DFT results

orthorhombic Cu1 Si1 Te3 Tl1 (#17) by r2SCAN+rVV10 -> volume 29 Å³/atom
monoclinic C3 Ca1 Zr5 (#11) by DFT (r2SCAN) -> density 5.23 g/cm³, energy above competing phases 60 meV/atom, cohesive energy 6.61 eV/atom, states at Fermi level 0.46 per eV per atom
hexagonal C2 Ge1 Mn2 Ta1 (#194) by DFT (r2SCAN) -> energy of formation -0.2 eV/atom
trigonal As2 Mg1 Se6 Zr1 (#164) by PET-MAD, harmonic, on a structure that the potential relaxed and DFT didn't -> lowest optical phonon at Γ (negative if imaginary) by a learned potential 13 cm⁻¹, highest phonon at Γ without the LO shift by a learned potential 271 cm⁻¹, lowest phonon among the waves that double the cell (negative if imaginary) by a learned potential 8 cm⁻¹, most imaginary phonon (negative, or 0 if there is none) by a learned potential 0 cm⁻¹, top of the phonon spectrum by a learned potential 271 cm⁻¹, mean phonon frequency by a learned potential 132 cm⁻¹
triclinic H2 Li2 P2 Zn3 (#1) by DFT (r2SCAN) -> volume 17 Å³/atom
ZnSc2GeO6 (P-1) by r2SCAN+U -> net moment 0.0 μB/atom
trigonal Cs1 F13 Zr3 (#164) by DFT (r2SCAN) -> net moment 0.0 μB/atom
Mg4In2O6(O2) (P-1) by DFT (r2SCAN) -> energy of formation -2.2 eV/atom